Simulation summary

## Ba2LaZn2TaO8 (space group P4/mmm)
HSE06 + spin-orbit coupling results
intrinsic electrical conductivity divided by the relaxation time at 600 K: 3.7e-05 ×10¹⁸ per Ω m s
intrinsic electrical conductivity divided by the relaxation time at 900 K: 0.0035 ×10¹⁸ per Ω m s

## Re2SbO6 (space group C2/c, #15)
HSE06 + spin-orbit coupling results
undoped σ/τ along the least conducting axis at 300 K: 7.5 ×10¹⁸ per Ω m s
undoped σ/τ along the least conducting axis at 600 K: 7.9 ×10¹⁸ per Ω m s
undoped σ/τ along the least conducting axis at 900 K: 8.2 ×10¹⁸ per Ω m s

## Cd3Se2S (space group Cc)
r2SCAN + spin-orbit coupling results
intrinsic electrical conductivity divided by the relaxation time at 600 K: 7.3e-05 ×10¹⁸ per Ω m s
intrinsic electrical conductivity divided by the relaxation time at 900 K: 0.0054 ×10¹⁸ per Ω m s

## ScIrSi (space group Pnma, #62)
HSE06 + spin-orbit coupling results
intrinsic electrical conductivity divided by the relaxation time at 300 K: 24 ×10¹⁸ per Ω m s
intrinsic electrical conductivity divided by the relaxation time at 600 K: 28 ×10¹⁸ per Ω m s
intrinsic electrical conductivity divided by the relaxation time at 900 K: 33 ×10¹⁸ per Ω m s

## SmAuSn (space group P63mc)
HSE06 hybrid DFT results
intrinsic electrical conductivity divided by the relaxation time at 300 K: 47 ×10¹⁸ per Ω m s
intrinsic electrical conductivity divided by the relaxation time at 600 K: 50 ×10¹⁸ per Ω m s
intrinsic electrical conductivity divided by the relaxation time at 900 K: 54 ×10¹⁸ per Ω m s

## ordered Sn0.25Ge0.5Si0.25 (space group I-42d, #122)
HSE06 + spin-orbit coupling results
intrinsic σ/τ along the a axis at 600 K: 0.0012 ×10¹⁸ per Ω m s
intrinsic σ/τ along the a axis at 900 K: 0.047 ×10¹⁸ per Ω m s
ratio of c-axis electrical conductivity to relaxation time at 600 K without doping: 0.00087 ×10¹⁸ per Ω m s
ratio of c-axis electrical conductivity to relaxation time at 900 K without doping: 0.037 ×10¹⁸ per Ω m s

## kermesite (Sb2OS2) (space group P-1, #2)
r2SCAN + spin-orbit coupling results
relaxation-time-normalized electrical conductivity of the undoped crystal along its most conductive axis at 900 K: 0.0032 ×10¹⁸ per Ω m s
second-largest eigenvalue of the σ/τ tensor at zero doping and 900 K: 0.00062 ×10¹⁸ per Ω m s
undoped σ/τ along the least conducting axis at 900 K: 9.8e-05 ×10¹⁸ per Ω m s

## Bi2Ge2Te5 (space group R3m, #160)
HSE06 + spin-orbit coupling results
intrinsic σ/τ along the a axis at 300 K: 6.8 ×10¹⁸ per Ω m s
intrinsic σ/τ along the a axis at 600 K: 11 ×10¹⁸ per Ω m s
intrinsic σ/τ along the a axis at 900 K: 15 ×10¹⁸ per Ω m s

## MgTa2S4 (space group Imm2)
HSE06 + spin-orbit coupling results
ratio of c-axis electrical conductivity to relaxation time at 300 K without doping: 0.00013 ×10¹⁸ per Ω m s
ratio of c-axis electrical conductivity to relaxation time at 600 K without doping: 0.042 ×10¹⁸ per Ω m s
ratio of c-axis electrical conductivity to relaxation time at 900 K without doping: 0.40 ×10¹⁸ per Ω m s

## RbAu3Se2 (space group P-3m1, #164)
HSE06 + spin-orbit coupling results
intrinsic σ/τ along the a axis at 900 K: 0.00015 ×10¹⁸ per Ω m s
ratio of c-axis electrical conductivity to relaxation time at 900 K without doping: 7.3e-05 ×10¹⁸ per Ω m s

## Hg3BeSe4 (space group I-42m)
HSE06 + spin-orbit coupling results
intrinsic electrical conductivity divided by the relaxation time at 600 K: 0.0030 ×10¹⁸ per Ω m s
intrinsic electrical conductivity divided by the relaxation time at 900 K: 0.059 ×10¹⁸ per Ω m s

## HgCd3S4 (space group P-43m)
r2SCAN + spin-orbit coupling results
remark: The undoped crystal's own electrons and holes change the coefficient by 10 μV/K or more up to 10¹⁸ per cm³ at 900 K, and the second set's often at heavier doping and lower temperature too. Those values hang on the gap, and on giving electrons and holes the same relaxation time. r2SCAN usually makes a gap too narrow. HSE06 gives these bands a gap of 1.65 eV
intrinsic electrical conductivity divided by the relaxation time at 600 K: 0.00018 ×10¹⁸ per Ω m s
intrinsic electrical conductivity divided by the relaxation time at 900 K: 0.011 ×10¹⁸ per Ω m s